Q: What does DFT-r2SCAN give for Y2MgCu2 in P4/mbm?
A: The rms electron velocity at the Fermi level is 3.52 10⁵ m/s.

Q: What does DFT-r2SCAN give for tetragonal Hf-Sn compound Hf3Sn in I4/mmm, No. 139?
A: The rms electron velocity at the Fermi level is 4.93 10⁵ m/s, the plasma frequency ωp along a is 4.14 eV, the plasma frequency along the b axis is 4.14 eV and the plasma frequency for light polarized along c is 3.48 eV.

Q: What does DFT-r2SCAN give for tetragonal calcium zinc nitride Ca4Zn2N in I41/amd, No. 141?
A: The rms electron velocity at the Fermi level is 3.69 10⁵ m/s, the plasma frequency ωp along a is 3.09 eV, the plasma frequency along the b axis is 3.09 eV and the plasma frequency for light polarized along c is 1.04 eV.

Q: What does DFT-r2SCAN give for tetragonal Rh-Ti-Sn compound Rh2TiSn in I4/mmm, No. 139?
A: The rms electron velocity at the Fermi level is 3.30 10⁵ m/s, the plasma frequency ωp along a is 1.80 eV, the plasma frequency along the b axis is 1.80 eV and the plasma frequency for light polarized along c is 3.82 eV.

Task: estimate the DFT-r2SCAN result for cubic titanium carbide Ti2C in Fd-3m, No. 227.
Answer: rms electron velocity at the Fermi level 3.07 10⁵ m/s, plasma frequency ωp along a 2.64 eV, plasma frequency along the b axis 2.64 eV and plasma frequency for light polarized along c 2.64 eV

Q: What does DFT-r2SCAN give for orthorhombic molybdenum nickel boride Mo2NiB2 in Immm, No. 71?
A: The rms electron velocity at the Fermi level is 3.57 10⁵ m/s, the plasma frequency ωp along a is 3.23 eV, the plasma frequency along the b axis is 3.49 eV and the plasma frequency for light polarized along c is 3.27 eV.

Task: estimate the DFT-r2SCAN result for Ba4Pb3BiO12 in P2/m.
Answer: rms electron velocity at the Fermi level 8.60 10⁵ m/s

Task: estimate the DFT-r2SCAN result for 3R-NbSe2 in R3m, No. 160.
Answer: rms electron velocity at the Fermi level 2.66 10⁵ m/s, plasma frequency ωp along a 3.32 eV, plasma frequency along the b axis 3.32 eV, plasma frequency for light polarized along c 0.98 eV and average in-plane plasma frequency (r2SCAN) 3.32 eV

Q: What does DFT-r2SCAN give for L12 NbAl3?
A: The rms electron velocity at the Fermi level is 6.29 10⁵ m/s, the plasma frequency ωp along a is 5.74 eV, the plasma frequency along the b axis is 5.74 eV and the plasma frequency for light polarized along c is 5.74 eV.

Task: estimate the DFT-r2SCAN result for orthorhombic calcium palladium silicide CaPd2Si in Pnma, No. 62.
Answer: rms electron velocity at the Fermi level 5.01 10⁵ m/s, plasma frequency ωp along a 3.34 eV, plasma frequency along the b axis 4.28 eV and plasma frequency for light polarized along c 3.37 eV

Task: estimate the DFT-r2SCAN result for orthorhombic tungsten osmium boride WOsB2 in Amm2, No. 38.
Answer: rms electron velocity at the Fermi level 5.62 10⁵ m/s, plasma frequency ωp along a 7.62 eV, plasma frequency along the b axis 4.69 eV and plasma frequency for light polarized along c 6.38 eV